Compound, System, Method, Remark, Result
decomposition of adsorbed CCCC to adsorbed CCC and adsorbed atomic carbon on the Ru(10-15) surface, -, optB88-vdW//rev-vdW-DF2, the same calculation in rev-vdW-DF2 missed its lab check, "intrinsic activation energy of the surface step, from the adsorbed reactant 1.08 eV"
elementary step CH3CH2OH* + * → CH3CHOH* + H* on Mo(110), -, RPBE//rev-vdW-DF2, -, "intrinsic activation energy of the surface step, from the adsorbed reactant 0.78 eV; E_TS − E(gas-phase reactant) 0.65 eV"
CCCCC* dissociation to CCCC* + C* over the Si-terminated C54-TiSi2(111) slab, -, RPBE//rev-vdW-DF2, "the surface itself rearranges; the barrier may be too low, as DFT didn't follow the whole path", "intrinsic activation energy of the surface step, from the adsorbed reactant 1.51 eV"
ZnCl(a) → Zn(a) + Cl(a) dissociation step on the Ir(111) facet, -, RPBE//rev-vdW-DF2, -, "intrinsic activation energy of the surface step, from the adsorbed reactant 0.88 eV"
surface reaction RhO(acac)(ads) → Rh(acac)(ads) + O(ads) on Rh(111), acac: acetylacetonate, r2SCAN+rVV10//rev-vdW-DF2, the same calculation in rev-vdW-DF2 missed its lab check; the slab's lower magnetic state isn't used, "intrinsic activation energy of the surface step, from the adsorbed reactant 0.54 eV"
dissociation of adsorbed CH2CCH into adsorbed CHCCH and an adsorbed H atom on Si-terminated PtSi(011) (axes b < a < c), -, RPBE//rev-vdW-DF2, -, "intrinsic activation energy of the surface step, from the adsorbed reactant 1.15 eV"
dissociation of adsorbed (CH3)3CNH2 into (CH3)3CNH* and H* on Si-terminated Mo3Si(110), -, RPBE//rev-vdW-DF2, -, "intrinsic activation energy of the surface step, from the adsorbed reactant 1.37 eV; E_TS − E(gas-phase reactant) 1.07 eV"
splitting of chemisorbed SiBr3Cl into adsorbed SiBr3 and a chlorine adatom on Si-terminated MoSi2(112) with the tetragonal structure, -, r2SCAN+rVV10//rev-vdW-DF2, the same calculation in rev-vdW-DF2 missed its lab check, "intrinsic activation energy of the surface step, from the adsorbed reactant 0.86 eV; E_TS − E(gas-phase reactant) 0.31 eV"